DFT results

Crystal  Symmetry  Case  Method  Remark  Result  measured
In2CrSiO8  Amm2  -  r2SCAN  -  D_calc 4.70 g cm⁻³; cohesive energy (E_coh) 5.03 eV per atom  -
γ′-WCo3(111) slab  -  -  PBE  -  E_vac − EF 5.1 eV  -
F–Si(O)–O–Si–CH3 dimers at +0.5% strain  -  -  r2SCAN ΔSCF with a full core hole  -  ΔEB(O 1s) -0.53 eV; right-atom Si 2p core level shift 1.09 eV  -
Si: silicon with 2 Pd and 1 H added, in charge state −1, structure 736fd6  -  -  Ours   (PBEsol)  -  energy change from the start -0.35 eV  -
GaAs with 20% GaP, doped with 10^16.7 cm⁻³ Be, grown at 1000 °C with anion share 0.4  -  -  Ours   (r2SCAN)  -  base-10 logarithm of the hole concentration per cm³ 16.69; acceptor energy level 0.0240 eV; log10 of the compensating charge density in cm⁻³ 12.41; chemical-potential supersaturation -1.53 eV  -
In4AsP3 with a thickness of 1.7 µm and a doping concentration of 1 × 10¹⁵ cm⁻³  -  -  diode avalanche simulation with ionisation coefficients from HSE06-matched PBE bands and PBE phonons  -  breakdown voltage 67.3 V  -
orthorhombic Ni1 Si2 Y1  #63  -  r2SCAN  -  mean atomic volume 16 Å³ per atom  -
trigonal B8 Nb5 S2(0001) slab  #164  -  r2SCAN  -  E_vac − EF 5.5 eV  -
cubic Al1 C1 Tb3  #221  -  r2SCAN  -  mean atomic volume 24 Å³ per atom  -
rhombohedral Cl6 Cu1 Ir1 Tl2  #146  -  r2SCAN+rVV10  -  mean atomic volume 24 Å³ per atom  -
threefold N beside Nb in HfO2, 2 nm on 1.6 nm of SiO2  -  -  VASP (PBEsol, Makov-Payne)  -  threshold drift as log₁₀(ΔVTH/1 mV) -0.676; log10 gate leakage (A/cm^2) -3.81; log10 of the burst (telegraph) noise in µV 1.81  -
tetragonal zirconium trialuminide(114) slab  -  -  r2SCAN  -  E_vac − EF 4.3 eV  ZrAl3 (phase not stated): work function 3.31 eV (1400 K, approximate)
hexagonal Cu1 Ge1 Th1  #194  -  r2SCAN  -  mean atomic volume 21 Å³ per atom  -
+1% strained Ge(111) with a mixed 2:1 H/SH termination  -  -  HSE06  -  ionization energy I 4.90 eV; Eea 4.44 eV  -
C incorporated into Al24Ga24N48  -  -  VASP (PBEsol, Makov-Payne)  -  depth of the (+1/−1) charge-state transition level -0.157 eV; effective electron correlation energy U 0.400 eV; vertical ionization energy of the defect 1.04 eV  -
Cu2ThN2  P-3m1  (10-12) surface, another cut  r2SCAN  perhaps lowered by a distortion  specific surface energy 1.0 J/m^2  -